With MS-PBEl, we obtain for HfZrTiPtS$_8$ [P2/m] a median optical excitation energy of 3.358 eV. With HSE06, we obtain for the (101) face of Nb$_4$GaSb$_2$ [I4/mcm] (6.7-Å-thick slab) a near-Fermi-level density of states (DOS, window half-width ≈ 0.2 eV) of 0.598 states/eV per atom. Calculations on Zr$_2$Ag$_2$In$_3$Sn [Fmmm] with MS-PBEl (remark: doubtful: it includes the strain energy of another functional's geometry) yield a ΔH$_f$ of -0.35 eV atom⁻¹. Calculations on the (100) face of TaGeSb [P4/nmm] (9.3-Å-thick slab) with HSE06 yield a near-Fermi-level density of states (DOS, window half-width ≈ 0.2 eV) of 0.447 states/eV per atom. With LDA, we obtain for the point defect Sn$_{Al}$ in Rb$_2$NaAlH$_6$ [Fm$\bar{3}$m] (on 1 of 4 sublattice sites) a computed widest band gap in the vicinity of the Fermi level of 1.217 eV and a computed occupied-unoccupied gap of 0.000 eV. Calculations on orthorhombic yttrium orthoferrite [Pnma] with r²SCAN yield a magnetic moment of 1.00 μB/atom. Calculations on a thin film exposing the (100) face of Ta$_4$Rh$_5$ (film thickness ~8 Å, {110}-oriented with respect to the parent cubic axes, Ru in place of the outermost Rh) with MS-PBEl yield a near-Fermi-level density of states (DOS, window half-width ≈ 0.2 eV) of 0.793 states/eV per atom. Calculations on the (110) face of Ca$_2$V$_2$O$_7$ (calcium pyrovanadate) [C2/m] (11.2-Å-thick slab) with r²SCAN yield a surface formation energy of 0.60 J/m². With r²SCAN, we obtain for the point defect F$_{O}$ in Sr$_3$NiPbO$_6$ [R$\bar{3}$c] (on 1 of 24 sublattice sites) a computed widest band gap in the vicinity of the Fermi level of 0.641 eV and a computed occupied-unoccupied gap of 0.172 eV. With r²SCAN, we obtain for a thin film exposing the (10$\bar{1}$0) face of PdAuSb$_2$ (approx. thickness 15 Å, Sn instead of the outermost Sb) a near-Fermi-level density of states (DOS, window half-width ≈ 0.2 eV) of 0.399 states/eV per atom. Calculations on RbMnVCl6 [P312] with SevenNet-l3i5 (machine-learned potential) yield a ΔH$_f$ of -1.42 eV atom⁻¹. Calculations on Ga substituting for Ge (8-fold site) in PdNiGe2 [P21/m] (25% Ga) with r²SCAN yield a near-Fermi-level density of states (DOS, window half-width ≈ 0.4 eV) of 0.282 states/eV per atom. Calculations on Hf3TiSe8 [R-3m] with HSE06+D3 yield an a of 7.384 Å, a length of lattice vector c of 19.41 Å, a theoretical density of 6.606 g/cm3, a ⟨d$_{NN}$⟩ of 2.605 Å and an average interlayer distance d of 6.470 Å. Calculations on Cu$_7$PtAu [Imm2] with EAM (force field) yield a V/N of 12.5 Å³/atom. With WC, we obtain for BaPtGaSn$_2$ [I4mm] a near-Fermi-level density of states (DOS, window half-width ≈ 0.4 eV) of 0.379 states/eV per atom. Calculations on Ti2CuAl3 [P63/mmc] with EAM (force field) (remark: doubtful: it relaxed to a cell whose proportions differ from the given one's by over 8%) yield a bulk modulus K of 71 GPa. With PET-OMat-S (machine-learned potential), we obtain for the (110) face of Au$_4$Ag$_4$Sn [I4/mmm] (18.9-Å-thick slab) a surface formation energy of 0.91 J/m². With r²SCAN, we obtain for a neutral As vacancy in Nb6FeAs2 [P31m] (27-atom cell) an average outward displacement of the defect's nearest neighbors of 0.018 Å and a maximum displacement of a host atom from its unrelaxed position of 0.118 Å. With AM05, we obtain for the (110) face of Sr$_2$Ca [I4/mmm] (11.6-Å-thick slab) (remark: doubtful: it includes the strain energy of another functional's geometry) a surface formation energy of 0.56 J/m². Calculations on Zr$_4$TiZn [P4/mmm] with PBEsol yield a near-Fermi-level density of states (DOS, window half-width ≈ 0.2 eV) of 1.179 states/eV per atom, a shear modulus (VRH average) of 33.34 GPa, an E$_{Hill}$ of 90.24 GPa, an elastic stiffness constant C$_{11}$ of 146.7 GPa, an elastic stiffness constant C$_{12}$ of 63.02 GPa and an elastic stiffness constant C$_{13}$ of 93.62 GPa. With PET-OMAD-S (machine-learned potential), we obtain for the (101) surface of La2Pd2O5 [P42/m] (8.5 Å film) a surface formation energy of 0.99 J/m². Calculations on the neutral point defect V$_{Te}$ (5-fold site) in Sc$_4$SbTe$_4$ [C2/m] (27-atom supercell, referenced to the pure elements) with r2SCAN+rVV10 (remark: doubtful: it includes the strain energy of another functional's geometry) yield a formation energy of 4.05 eV. Calculations on the point defect Cd$_{Mg}$ (next to 4 Mg and 12 Zn) in Mg$_3$TiZn$_8$ [P3m1] (on 1 of 9 sublattice sites) with r²SCAN yield a substitution energy of 0.35 eV. With r²SCAN, we obtain for MnCu$_4$In [P6$_3$mc] a ΔH$_f$ of -0.07 eV atom⁻¹.